DFT results

r²SCAN run on CaWO4 (I41/amd), (100) surface, 7.4 Å film finished: conduction band minimum below the vacuum level = 2.9 eV
r²SCAN run on Ni3PtGe2 (P4mm, No. 99), lead incorporated on the germanium sublattice (next to 5 Ni and 4 Pt), 1 in 8 finished: a-axis length = 3.622 Å, c = 6.125 Å, average bond length at the dopant site (9 nearest neighbors) = 2.673 Å, relative change in volume per atom = 3.530 %
PBEsol run on LaMg5Ba4 (P4/mmm, No. 123), neutral barium on the lanthanum site, 40-atom cell, from the pure elements finished: ΔEf = 0.1 eV
HSE06 run on BeCs4As2 (R-3m, No. 166) finished: volume per atom = 44 A^3/atom
PBEsol run on Al4Ga2Ba(110) surface (Cmmm, No. 65), 8.6 Å film finished: E_vac − EF = 4.0 eV
optB88-vdW run on GaAgSr2 (P21/m, No. 11), sodium incorporated on the strontium sublattice (next to 4 Ag and 3 Ga), 1 in 16 (remark: doubtful: it includes the strain energy of another functional's geometry) finished: energy of substitution = 0.7 eV
HSE06 run on RbCrS2O8 (P-3), P substituting for O (4-fold site), 1 in 24 (remark: doubtful: the run may have ended in a false, metastable or unconverged electronic or spin state) finished: net spin magnetisation per cell = 10 μ_B
r²SCAN run on kesterite CZTS, neutral copper vacancy defect (site 2 of 2), 32-atom cell finished: mean outward relaxation of the nearest neighbours around the defect = -0.050 Å, maximum host-atom displacement = 0.076 Å
r²SCAN run on RhMo3 (Pm-3n, No. 223) finished: a-axis length = 4.960 Å, D_calc = 10.63 g/cm³, mean nearest-neighbour distance = 2.553 Å, average distance between Rh and its 12 nearest neighbours = 2.773 Å
HSE12s run on LaSeO3F (P21/m), (010) surface, 14.7 Å film (remark: doubtful: it includes the strain energy of another functional's geometry) finished: surface energy σ = 0.4 J m⁻²
TM run on GaAuNi2(100) surface (Pmma, No. 51), 8.9 Å film finished: calculated Eg = 0.0 eV
r²SCAN run on La6Ru2Zn (C2/m), (010) surface, 5.2 Å film finished: density of electronic states g(E) within roughly 0.2 eV on either side of the Fermi level = 0.962 states/eV per atom